Calculated properties

formula & symmetry & functional & result \\
\hline
TiSi2C3 & P3m1 & PET-MAD-S 1.6+D3(BJ) (machine-learned potential) & elastic stiffness constant C44 78.29 GPa; Poisson's ratio (Voigt–Reuss–Hill average) 0.246 \\
BaVAsO6 & P312 & SevenNet-0 (machine-learned potential) & elastic stiffness constant C44 29.49 GPa; Poisson's ratio (Voigt–Reuss–Hill average) 0.333; longitudinal wave velocity of the polycrystalline aggregate 5.400 km s⁻¹; polycrystalline transverse sound velocity 2.703 km s⁻¹; Debye temperature from elastic wave velocities 371.6 K \\
ScAgSe2 (scandium silver selenide) & P-3m1 & PBEsol & elastic stiffness constant C44 19.30 GPa; Poisson's ratio (Voigt–Reuss–Hill average) 0.349; longitudinal wave velocity of the polycrystalline aggregate 4.203 km s⁻¹; polycrystalline transverse sound velocity 2.022 km s⁻¹; Debye temperature from elastic wave velocities 246.1 K \\
intermetallic Co12CuPd3 & P-6m2 & EAM (force field) & elastic stiffness constant C44 50.88 GPa; highest phonon frequency at q = 0 for the cell used in the calculation 302.7 cm⁻¹; excess enthalpy over a mechanical mixture of P-6m2 Co3Cu and P-6m2 Co3Pd -2.856 meV per atom; Poisson's ratio (Voigt–Reuss–Hill average) 0.353; longitudinal wave velocity of the polycrystalline aggregate 5.085 km s⁻¹; polycrystalline transverse sound velocity 2.423 km s⁻¹ \\